Calculated properties

Task: estimate the DFT (r2SCAN) result for Cl in place of Al at the Al3Sc(111)/AlN(000-1) (wurtzite, N-terminated) coincidence interface (one solute atom per 1.16 nm², matched at 4:13 surface cells, rotated by 13.9°, AlN strained by 3.2% and 3.2%) (remark: not checked against measurements; an idealized interface, with no sites tried inside the AlN; the conductor would break within itself first; the fracture surfaces are metastable; includes a transfer of charge that parted faces wouldn't have).
Answer: free-surface segregation energy from a substitutional site in bulk Al3Sc (negative if bound) (solute on the AlN fracture surface) -2.58 eV

Task: estimate the DFT (r2SCAN) result for Mn replacing Sc at the coincidence heterointerface of Al3Sc(111) and the Ti-terminated (111) face of TiN (one solute atom per 0.87 nm², matched at 1:4 surface cells, rotated by 0°, TiN strained by -3.4% and -3.4%) (remark: not checked against measurements; an idealized interface, with no sites tried inside the TiN; the conductor would break within itself first).
Answer: free-surface segregation energy from a substitutional site in bulk Al3Sc (negative if bound) (solute on the Al3Sc fracture surface) -0.55 eV